SbO2 (I41/amd), on the lattice of BiO2
functional: r²SCAN
⟨dNN⟩: 2.232 angstrom
mean distance d_avg of the 6 nearest atoms from the Sb site: 2.233 angstrom

ZnHg4S4Se (P1), fixed ZnCd4S4Se cell
functional: HSE06
⟨dNN⟩: 2.458 angstrom
mean distance d_avg of the 4 nearest atoms from the Hg site: 2.573 angstrom

InAl6As3Sb4 (R3m), fixed InGa6As3Sb4 cell
functional: r²SCAN
⟨dNN⟩: 2.565 angstrom
mean distance d_avg of the 4 nearest atoms from the Al site: 2.590 angstrom

C16H4Br4N4 (P-1), +3.6% biaxial strain in the (100) plane, other dimensions held
functional: HSE06+D3
⟨dNN⟩: 1.339 angstrom
shortest center-to-vertex distance in the Br coordination polyhedron: 1.874 angstrom
maximum first-shell Br–neighbour separation r_max: 1.874 angstrom

Ta12RhAuSb2 (Pmm2), (001) in-plane biaxial strain of +1.6%, no out-of-plane cell relaxation
functional: r²SCAN
⟨dNN⟩: 2.688 angstrom
shortest center-to-vertex distance in the Ta coordination polyhedron: 2.502 angstrom
maximum first-shell Ta–neighbour separation r_max: 3.278 angstrom

Ca2SrAl2As4 (C2/m), applied [001]–[010] shear of +4.5%
functional: PBEsol
⟨dNN⟩: 2.642 angstrom
shortest center-to-vertex distance in the As coordination polyhedron: 2.438 angstrom
maximum first-shell As–neighbour separation r_max: 2.576 angstrom

CoPt4Ge3 (I4/mmm), fixed CoPt4Cu3 cell
functional: PBEsol
⟨dNN⟩: 2.604 angstrom
mean distance d_avg of the 12 nearest atoms from the Ge site: 2.662 angstrom

Zr3MoRu2Si3 (Amm2), -1.5% axial strain along [001] at fixed cross-section
functional: r²SCAN
⟨dNN⟩: 2.570 angstrom
shortest center-to-vertex distance in the Si coordination polyhedron: 2.433 angstrom
maximum first-shell Si–neighbour separation r_max: 2.813 angstrom